Simulation summary

Compound	Space group	Functional	Relative total energy ΔE of the chalcopyrite structure [meV/atom]
TlAgO2	R-3m	DFT-r2SCAN	156
rhombohedral NaInO₂	R3̄m, no. 166	DFT-r2SCAN	176